GaMo6P in Pm-3 by PET-OMAD-S (machine-learned potential) => lowest zone-centre optic mode frequency (negative when imaginary) 139.4 1/cm